Compound	Case	Method	Remark	Effective Hubbard correlation energy U of the defect at charge 0 [eV]
near-interface C_Si centre for SiO2 on the polar faces of 4H-SiC, interface model 3	6.4 Å into the 4H-SiC from interface 2, the C face, (000-1), of 4H-SiC against SiO2, at a site bonded to 4 C	DFT (r2SCAN)	one site in one model; the same calculation in HSE06 missed its lab check	3.83